DFT results

Ag3Al4AuSr2 [P-4m2]
functional: r2SCAN
states at the Fermi level: 0.44 per eV per atom

La2Rh3Ir2B4 [Fmmm]
functional: r2SCAN
states at the Fermi level: 0.29 per eV per atom

Mo3Nb2V4 [C2/m]
functional: r2SCAN
states at the Fermi level: 1.00 per eV per atom

FePt2Rh8 [C2/m]
functional: r2SCAN
states at the Fermi level: 1.17 per eV per atom

Ba3CuRh [P2_1/m]
functional: r2SCAN
states at the Fermi level: 0.40 per eV per atom

Cu2GeLaSi [I4mm]
functional: r2SCAN
states at the Fermi level: 0.29 per eV per atom

Ir3Np2Zn [R-3m]
functional: r2SCAN
states at the Fermi level: 0.78 per eV per atom

In2SiSr8 [Immm]
functional: r2SCAN
states at the Fermi level: 0.26 per eV per atom

Ru2Rh [Cmcm]
functional: r2SCAN
states at the Fermi level: 0.83 per eV per atom

TiNiSi-type LaPdSn
functional: r2SCAN
states at the Fermi level: 0.80 per eV per atom

PdPtScSn [F-43m]
functional: r2SCAN
states at the Fermi level: 0.41 per eV per atom

CuInTe2 [R3m]
functional: r2SCAN+rVV10
states at the Fermi level: 0.075 per eV per atom